| Compound | Method | Ground-state spin multiplicity |
|---|---|---|
| gaseous Rh(CH3O)3F3 | ωB97M-V//ωB97X-D3(BJ) | 4 |